crystal  symmetry  system  method  remark  result
rock-salt VN  Fm-3m  -  PBEsol+DMFT  -  maximum PM-phase persistent d-shell moment 0.415 Bohr magnetons; largest instantaneous d-shell magnetic moment 1.774 Bohr magnetons; m*/m_band 1.572
cubic Sc₂CoGa  No. 225  -  PBEsol+DMFT  not the ground state  maximum PM-phase persistent d-shell moment 0.804 Bohr magnetons; largest instantaneous d-shell magnetic moment 1.609 Bohr magnetons
cubic Co₇Ga  No. 225  -  PBEsol+DMFT  -  maximum PM-phase persistent d-shell moment 0.804 Bohr magnetons; largest instantaneous d-shell magnetic moment 1.665 Bohr magnetons
half-Heusler MnRhSb(110) surface  -  8.5 Å thick film  PBEsol+DMFT  -  maximum PM-phase persistent d-shell moment 4.004 Bohr magnetons; largest instantaneous d-shell magnetic moment 4.085 Bohr magnetons
Mg2Si  Fm-3m  Nb substituting for Mg, 2.5% Nb  PBEsol+DMFT  -  maximum PM-phase persistent d-shell moment 1.188 Bohr magnetons; largest instantaneous d-shell magnetic moment 2.073 Bohr magnetons
orthorhombic WIr₂Co  No. 38  neutral Co on the Ir site (site 2 of 3), 32 atoms per supercell  PBEsol+DMFT  -  maximum PM-phase persistent d-shell moment 0.319 Bohr magnetons; largest instantaneous d-shell magnetic moment 1.496 Bohr magnetons
cubic Rb₂KCoH₆  No. 225  Cs-for-Rb substitution, on 1 of 8 sublattice sites  PBEsol+DMFT  -  maximum PM-phase persistent d-shell moment 0.011 Bohr magnetons; largest instantaneous d-shell magnetic moment 1.185 Bohr magnetons
monoclinic NiAg₂CuO₄  No. 10  -  PBEsol+DMFT  -  maximum PM-phase persistent d-shell moment 1.763 Bohr magnetons; largest instantaneous d-shell magnetic moment 1.826 Bohr magnetons
tetragonal V₃W₃N₄  No. 99  neutral vacancy on the W sublattice (site 3 of 3), 40 atoms per supercell  PBEsol+DMFT  -  maximum PM-phase persistent d-shell moment 0.262 Bohr magnetons; largest instantaneous d-shell magnetic moment 1.770 Bohr magnetons
hexagonal CrPdAs  No. 189  P-for-As substitution (next to 6 Cr and 3 Pd), 11.1% P-doped  PBEsol+DMFT  -  maximum PM-phase persistent d-shell moment 3.320 Bohr magnetons; largest instantaneous d-shell magnetic moment 3.598 Bohr magnetons
orthorhombic RuPdNi₂B₂  No. 42  -  PBEsol+DMFT  -  maximum PM-phase persistent d-shell moment 0.172 Bohr magnetons; largest instantaneous d-shell magnetic moment 1.527 Bohr magnetons; m*/m_band 1.332
A15 Cr₃Ge  -  -  PBEsol+DMFT  -  maximum PM-phase persistent d-shell moment 0.169 Bohr magnetons; largest instantaneous d-shell magnetic moment 1.956 Bohr magnetons; m*/m_band 1.279
AuNi5Se8  F-43m  neutral Se vacancy (next to 1 Au and 3 Ni), 28-atom cell  PBEsol+DMFT  -  maximum PM-phase persistent d-shell moment 0.177 Bohr magnetons; largest instantaneous d-shell magnetic moment 1.099 Bohr magnetons
orthorhombic Mn₄Ir₂Rh₄Pt₂Al₃Ga  No. 42  -  PBEsol+DMFT  -  maximum PM-phase persistent d-shell moment 3.893 Bohr magnetons; largest instantaneous d-shell magnetic moment 4.005 Bohr magnetons
hexagonal HNiOCl  No. 186  -  PBEsol+DMFT  -  maximum PM-phase persistent d-shell moment 1.887 Bohr magnetons; largest instantaneous d-shell magnetic moment 1.916 Bohr magnetons
Mn2RuSn  F-43m  -  PBEsol+DMFT  -  maximum PM-phase persistent d-shell moment 3.264 Bohr magnetons; largest instantaneous d-shell magnetic moment 3.484 Bohr magnetons
trigonal Ba₃FeNb₂O₉  No. 164  Hf-for-Nb substitution, on 1 of 6 sublattice sites  PBEsol+DMFT  -  maximum PM-phase persistent d-shell moment 4.766 Bohr magnetons; largest instantaneous d-shell magnetic moment 4.789 Bohr magnetons
o-Fe₃B  -  -  PBEsol+DMFT  -  maximum PM-phase persistent d-shell moment 1.606 Bohr magnetons; largest instantaneous d-shell magnetic moment 2.271 Bohr magnetons; m*/m_band 2.927
cubic CrMn₂Ni(110) surface  No. 225  6.0 Å thick film  PBEsol+DMFT  -  maximum PM-phase persistent d-shell moment 3.386 Bohr magnetons; largest instantaneous d-shell magnetic moment 3.583 Bohr magnetons
tetragonal LaYCu₄O₈  No. 82  -  PBEsol+DMFT  -  maximum PM-phase persistent d-shell moment 0.314 Bohr magnetons; largest instantaneous d-shell magnetic moment 0.864 Bohr magnetons; m*/m_band 2.094
cubic NbCo₄Cu  No. 216  Ir-for-Co substitution, on 1 of 16 sublattice sites  PBEsol+DMFT  -  maximum PM-phase persistent d-shell moment 0.472 Bohr magnetons; largest instantaneous d-shell magnetic moment 1.757 Bohr magnetons
orthorhombic NiAl₂O₄  No. 74  neutral Li at an interstitial site, 28 atoms per supercell  PBEsol+DMFT  -  maximum PM-phase persistent d-shell moment 1.864 Bohr magnetons; largest instantaneous d-shell magnetic moment 1.902 Bohr magnetons
tetragonal Hf₅ZrCo₄(110) surface  No. 123  4.4 Å thick film  PBEsol+DMFT  -  maximum PM-phase persistent d-shell moment 0.118 Bohr magnetons; largest instantaneous d-shell magnetic moment 1.442 Bohr magnetons; m*/m_band 1.127
orthorhombic LaYNiCu  No. 38  -  PBEsol+DMFT  -  maximum PM-phase persistent d-shell moment 0.012 Bohr magnetons; largest instantaneous d-shell magnetic moment 1.002 Bohr magnetons; m*/m_band 1.051
tetragonal VGe₂  No. 139  -  PBEsol+DMFT  -  maximum PM-phase persistent d-shell moment 0.194 Bohr magnetons; largest instantaneous d-shell magnetic moment 1.893 Bohr magnetons; m*/m_band 1.237
rhombohedral Ti₂W₃(0001) surface  No. 166  4.6 Å thick film  PBEsol+DMFT  -  maximum PM-phase persistent d-shell moment 0.143 Bohr magnetons; largest instantaneous d-shell magnetic moment 1.610 Bohr magnetons
tetragonal CsLiMnTe₂  No. 119  neutral vacancy on the Mn sublattice, 45 atoms per supercell  PBEsol+DMFT  not the ground state  maximum PM-phase persistent d-shell moment 4.777 Bohr magnetons; largest instantaneous d-shell magnetic moment 4.802 Bohr magnetons
cubic Mn₂₃C₆  No. 225  Fe-for-Mn substitution (3-fold site), on 1 of 23 sublattice sites  PBEsol+DMFT  -  maximum PM-phase persistent d-shell moment 1.080 Bohr magnetons; largest instantaneous d-shell magnetic moment 2.299 Bohr magnetons
rhombohedral Ta₂Co₃Au₂  No. 166  -  PBEsol+DMFT  -  maximum PM-phase persistent d-shell moment 0.505 Bohr magnetons; largest instantaneous d-shell magnetic moment 1.513 Bohr magnetons
hexagonal Fe₂Co  No. 187  Ni-for-Co substitution, 25% Ni-doped  PBEsol+DMFT  -  maximum PM-phase persistent d-shell moment 1.282 Bohr magnetons; largest instantaneous d-shell magnetic moment 2.167 Bohr magnetons
triclinic Ag₂PdCoF₆(110) surface  No. 2  6.4 Å thick film  PBEsol+DMFT  -  maximum PM-phase persistent d-shell moment 2.852 Bohr magnetons; largest instantaneous d-shell magnetic moment 2.876 Bohr magnetons
tetragonal Fe₂PtPdNi₂(101) surface  No. 123  5.1 Å thick film  PBEsol+DMFT  -  maximum PM-phase persistent d-shell moment 2.869 Bohr magnetons; largest instantaneous d-shell magnetic moment 2.972 Bohr magnetons